DFT results

| Formula | Method | Remark | Log10 of the forward rate constant in s⁻¹ (200 °C) | Log10 of the forward rate constant in s⁻¹ (300 °C) | Log10 of the forward rate constant in s⁻¹ (400 °C) | Log10 of the backward rate constant in s⁻¹ (300 °C, per site at unit coverages) | Log10 of the reaction probability per collision from the gas (300 °C) |
|---|---|---|---|---|---|---|---|
| AlHBr₂(ads) → AlHBr(ads) + Br(ads) on the W(110) surface | harmonic transition-state theory on optB88-vdW//rev-vdW-DF2 | the same calculation in rev-vdW-DF2 missed its lab check on barriers; the saddle is mainly another motion than the bond's breaking | 12.0 | 12.0 | 12.1 | 7.0 | 0.0 |